Calculated properties

Calculations on a bismuth-for-niobium substitution in MAX-phase CGaNb₂ (1/16 substitution) with HSE06 yield a density of states within about 0.4 eV of the Fermi level of 0.331 states/eV per atom.

Calculations on a zinc-for-germanium substitution (5-fold site) in La₂ScRh₄Ge₃ (lanthanum scandium rhodium germanide) (space group C222) (1/9 substitution) with PBEsol yield a density of states within about 0.4 eV of the Fermi level of 0.614 states/eV per atom.

Calculations on an arsenic-for-germanium substitution (4-fold site) in YPt₂Ge₂ (yttrium platinum germanide) (space group Cmme) (1/12 substitution) with r2SCAN yield a density of states within about 0.4 eV of the Fermi level of 0.468 states/eV per atom.

Calculations on the Mg-Zr-Rh compound MgZr₃Rh₄ (space group R3̄m) with HISS yield a density of states within about 0.4 eV of the Fermi level of 0.567 states/eV per atom.

With r2SCAN, we obtain for the Sc-Pt-Al compound ScPt₆Al (space group P4/mmm) a density of states within about 0.4 eV of the Fermi level of 0.541 states/eV per atom.

Calculations on neutral iridium on the yttrium site in Y-Ir-Ga compound Y₂Ir₃Ga (space group R3̄m) (supercell of 48 atoms) with optB88-vdW yield a density of states within about 0.4 eV of the Fermi level of 0.660 states/eV per atom.

With SCAN+rVV10, we obtain for neutral tantalum on the aluminum site in Ta-Al compound TaAl (space group P6₃/mmc) (supercell of 36 atoms) a density of states within about 0.4 eV of the Fermi level of 0.532 states/eV per atom.

Calculations on Sn₇C (tin carbide) (space group P4̄m2) with LDA yield a density of states within about 0.4 eV of the Fermi level of 0.276 states/eV per atom.

With r2SCAN, we obtain for a copper-for-palladium substitution (next to 6 Au and 6 Pd) in Pd-Au compound Pd₅Au₆ (space group C2/m) (1/15 substitution) a density of states within about 0.4 eV of the Fermi level of 0.634 states/eV per atom.

With PBEsol, we obtain for the Mn-Fe-Al compound Mn₃FeAl₄ (space group P4/mmm) a density of states within about 0.4 eV of the Fermi level of 0.866 states/eV per atom, a spin polarisation near the Fermi level of -39.60 % and a largest spin moment on one atom of 2.036 μB.

Calculations on a neutral Cu vacancy (6-fold site) in LaCu7O12 (space group Im-3) (40-atom cell) with BEEF-vdW yield a density of states within about 0.4 eV of the Fermi level of 0.543 states/eV per atom.

Calculations on a cadmium-for-indium substitution in rock-salt AsIn (1/16 substitution) with HSE06 (remark: doubtful: this method may have relaxed the cell to another structure than the given one) yield a density of states within about 0.4 eV of the Fermi level of 0.463 states/eV per atom.

Calculations on Pd substituting for Hf in Hf2S (space group P63/mmc) (3.57% Pd) with rev-vdW-DF2 yield a density of states within about 0.4 eV of the Fermi level of 0.428 states/eV per atom.

With r2SCAN, we obtain for Ag₄InSnSb₂ (silver indium tin antimonide) (space group Pmm2) a density of states within about 0.4 eV of the Fermi level of 0.358 states/eV per atom.

Calculations on the Co-Cu compound CoCu (space group R3m) with r2SCAN yield a density of states within about 0.4 eV of the Fermi level of 0.581 states/eV per atom, a spin polarisation near the Fermi level of -53.13 % and a largest spin moment on one atom of 1.940 μB.

With rMS-RPBEl, we obtain for a bromine-for-sulfur substitution (5-fold site) in Sc₃S₄ (scandium sulfide) (space group P1̄) (1/16 substitution) a density of states within about 0.4 eV of the Fermi level of 0.358 states/eV per atom.